hydrogen loss from adsorbed CCHCHCHCHC (CCHCHCHCHC* → CCHCHCCHC* + H*) on the Mo/Si-terminated (110) slab of tetragonal MoSi₂ / rev-vdW-DF2 (remark: not checked against measurements) / reaction energy for separately adsorbed reactants and products 0.17 eV
amorphous InZnO_x (In/Zn = 1/1), O atom (bonded to 2 In and 2 Zn; 3.76 Å from the defect) at an O vacancy (charge +2; the missing O was bonded to 1 In and 2 Zn; nearest metals Zn at 2.0 Å, Zn at 2.1 Å, In at 2.2 Å, Zn at 3.4 Å and Zn at 3.6 Å) / LAK on r2SCAN geometries (remark: such values missed their lab check; a learned potential made the glass) / oxygen-17 quadrupolar coupling C_Q 2.21 MHz